1. alpha-Al2O3 in R-3c, Rh_Al defect, charge +1, spin 1/2, about C1 symmetry, nucleus: O with 3 Al at 1.89 to 2.05 Å and 1 Rh at 1.98 Å, 1.98 Å from the atom with the most spin, mean of 2 alike: r2SCAN on HSE06 geometries ¹⁷O NQCC -4.12 MHz, spin density integrated over the atom's Voronoi cell 0.023 electrons
2. monoclinic HfO2 in P21/c, Si on Hf's site next to Sn on Hf's site, charge +1, spin 1/2, about C1 symmetry, nucleus: O with 4 Hf at 2.14 to 2.31 Å, 2.48 Å from the atom with the most spin: r2SCAN on HSE06 geometries ¹⁷O NQCC -0.86 MHz, spin density integrated over the atom's Voronoi cell 0.052 electrons